DFT results

compound; space group; case; theory; remark; result
solid Ir(C13H19)(cod) (C13H19 has SMILES C=C(C)[CH-]C1=CCC2CC1C2(C)C); -; molecular crystal, space group P21, 4 formula units per primitive cell; rev-vdW-DF2; -; "mass density 1.825 g/cm3; lattice repeat distance along the unique axis 24.117 Å"
La-substituted wurtzite GaN (33.3% cation-site substitution); -; (0001) film at -3% biaxial strain, one quasi-random Ga32La16N48 cell; r2SCAN+rVV10; -; "ρ 6.443 g/cm3; effective polar phonon frequency (⊥ c) 373 cm⁻¹; ω_eff,∥ of the polar phonons (∥ c) 349 cm⁻¹"
Sr-doped polar orthorhombic ZrO₂ (Pca2₁) with Sr on 3.12% of cation sites and charge-compensating vacancies on 1.56% of O sites; -; (111) film at +2% biaxial strain, one quasi-random Zr31SrO63 cell; r2SCAN+rVV10; -; "ρ 5.832 g/cm3; effective polar optical phonon frequency 279 cm⁻¹"
amorphous Rh65B35; -; melt-quenched; GGA-PBEsol; "not fully relaxed; a learned potential made the glass"; ρ 10.3 g/cm3
wurtzite AlN with Mg on 16.7% of the cation sites and Si on 16.7% of the cation sites; -; (0001) film at -3% biaxial strain, one quasi-random Al32Mg8Si8N48 cell; r2SCAN+rVV10; -; "ρ 3.372 g/cm3; effective polar phonon frequency (⊥ c) 702 cm⁻¹; ω_eff,∥ of the polar phonons (∥ c) 647 cm⁻¹"
Ru (ruthenium metal); P6₃/mmc; randomly distributed substitutional Si on Ru sites, 12.0 per 100 lattice sites; GGA-PBEsol; -; "mass density 11.7 g/cm3; relative volume difference from the pristine crystal with the same number of sites (uncertain by 0.5 percentage points or more) -0.6 %"
Lu-doped monoclinic HfO₂ (P21/c) with Lu on 18.8% of cation sites and charge-compensating vacancies on 4.69% of O sites; -; stress-free, one quasi-random Hf26Lu6O61 cell; r2SCAN+rVV10; -; "ρ 9.892 g/cm3; effective polar optical phonon frequency 338 cm⁻¹"
tetragonal (P42/nmc) Hf0.5Zr0.5O2 with Gd on 6.25% of the cation sites and compensating vacancies on 1.56% of the O sites; -; clamped to the polar phase's (111) plane at +1% biaxial strain, in its own lowest orientation, one quasi-random Hf15Zr15Gd2O63 cell; r2SCAN+rVV10; the tetragonal cell is distorted, and is tetragonal only on average; "ρ 8.192 g/cm3; effective polar optical phonon frequency 223 cm⁻¹"
ScAl; Pm3̄m; randomly distributed Sc vacancies, 6.1 per 100 lattice sites, or 12% of the Sc sites; GGA-PBEsol; -; "mass density 3.03 g/cm3; relative volume difference from the pristine crystal with the same number of sites (uncertain by 0.5 percentage points or more) -3.3 %"
Pd₂Si (dipalladium silicide); P6̄2m; O atoms dispersed at random in the lattice interstices, 12.2 per 100 lattice sites; GGA-PBEsol; "from only two cells; the lattice partly rebuilt itself on relaxing; a cell changed shape, which a film might not allow"; "mass density 8.95 g/cm3; relative volume difference from the pristine crystal with the same number of sites (uncertain by 0.5 percentage points or more) 9.8 %"
HfO₂ in the tetragonal P42/nmc structure with Pb replacing 6.25% of the cations, charge-balanced by vacancies on 3.12% of the O sites; -; stress-free, one quasi-random Hf30Pb2O62 cell; r2SCAN+rVV10; the tetragonal cell is distorted, and is tetragonal only on average; "ρ 10.440 g/cm3; effective polar optical phonon frequency 261 cm⁻¹"
non-crystalline Ta₂O₅; -; -; r2SCAN+rVV10; a learned potential made the glass; ρ 7.82 g/cm3
RhSi (rhodium monosilicide); Pnma; antisite mixing between the sublattices, long-range order parameter 0.90, where 1 is ordered and 0 random; GGA-PBEsol; a cell changed shape, which a film might not allow; "mass density 7.92 g/cm3; relative volume difference from the pristine crystal with the same number of sites (uncertain by 0.5 percentage points or more) 1.7 %"
monoclinic (P21/c) Hf0.5Zr0.5O2 with Y on 18.8% of the cation sites and compensating vacancies on 4.69% of the O sites; -; stress-free, one quasi-random Hf13Zr13Y6O61 cell; r2SCAN+rVV10; -; "ρ 7.304 g/cm3; effective polar optical phonon frequency 337 cm⁻¹"
non-crystalline GeS₂; -; -; r2SCAN+rVV10; a learned potential made the glass; ρ 2.77 g/cm3
solid Ti(C10H21N3)(C5H5)2 (C10H21N3 has SMILES CC(C)N=C([N-]C(C)C)[N-]C(C)C); -; molecular crystal, space group P21/c, 4 formula units per primitive cell; rev-vdW-DF2; the crystal's bond lengths may be wrong, to judge by measurements; "mass density 1.252 g/cm3; lattice repeat distance along the unique axis 8.448 Å"
solid Mg(C5Me5)2; -; molecular crystal, space group P21/c, 6 formula units per primitive cell; rev-vdW-DF2; -; "mass density 1.084 g/cm3; lattice repeat distance along the unique axis 12.310 Å"
solid Al(C19H36N3)Cl2 (C19H36N3 has SMILES CC(C)N(C(=NC1CCCCC1)[N-]C1CCCCC1)C(C)C); -; molecular crystal, space group C2/c, 2 formula units per primitive cell; rev-vdW-DF2; -; "mass density 1.212 g/cm3; lattice repeat distance along the unique axis 10.119 Å"
wz-AlN:Ca,Si with 8.33% Ca and 8.33% Si as percentages of all cation sites; -; (0001) film at +1% biaxial strain, one quasi-random Al40Ca4Si4N48 cell; r2SCAN+rVV10; -; "ρ 3.214 g/cm3; effective polar phonon frequency (⊥ c) 619 cm⁻¹; ω_eff,∥ of the polar phonons (∥ c) 567 cm⁻¹"
solid Cu2(C10H21N2)2 (C10H21N2 has SMILES CCC(C)N=C(C)[N-]C(C)CC); -; molecular crystal, space group C2/c, 2 formula units per primitive cell, an ordered model of a disordered crystal; rev-vdW-DF2; the crystal's structure is less sure, from a coarse mesh; "mass density 1.321 g/cm3; lattice repeat distance along the unique axis 10.853 Å"
solid Sb4O6 (SMILES [O]1[Sb]2[O][Sb]3[O][Sb]1[O][Sb]([O]2)[O]3); -; molecular crystal, space group Fd-3m, 2 formula units per primitive cell; rev-vdW-DF2; -; "mass density 5.595 g/cm3; lattice constant 11.145 Å; lowest optical phonon frequency at q = 0 55 cm⁻¹"
Sc-doped polar orthorhombic Hf₀.₅Zr₀.₅O₂ (Pca2₁) with Sc on 6.25% of cation sites and charge-compensating vacancies on 1.56% of O sites; -; stress-free, one quasi-random Hf15Zr15Sc2O63 cell; r2SCAN+rVV10; -; "ρ 7.966 g/cm3; effective polar optical phonon frequency 309 cm⁻¹"
Sr-doped monoclinic Hf₀.₇₅Zr₀.₂₅O₂ (P21/c) with Sr on 6.25% of cation sites and charge-compensating vacancies on 3.12% of O sites; -; stress-free, one quasi-random Hf23Zr7Sr2O62 cell; r2SCAN+rVV10; -; "ρ 8.805 g/cm3; effective polar optical phonon frequency 335 cm⁻¹"
solid Ir(C6H10)(C5H5) (C6H10 has SMILES C=C(C)C(=C)C); -; molecular crystal, space group P21/c, 4 formula units per primitive cell, hypothetical packing copied from the Co analogue; rev-vdW-DF2; -; "mass density 2.328 g/cm3; lattice repeat distance along the unique axis 7.772 Å; lowest optical phonon frequency at q = 0 23 cm⁻¹"